DFT results

Within r²SCAN+rVV10 with HSE06 band edges, layered LiNbO$_2$(0001) on top of tetragonal Ba$_2$HfS$_4$(001) is found to have a valence band offset (film relative to the substrate) of 1.99 eV and a conduction band offset (film relative to the substrate) of 2.73 eV.

cubic GeTe(100) on top of orthorhombic BaCu$_2$Se$_2$(100), lattice match 2 was studied in r²SCAN+rVV10 with HSE06 band edges, where its valence band offset (film relative to the substrate) equals 0.778 eV and its conduction band offset (film relative to the substrate) equals -0.630 eV.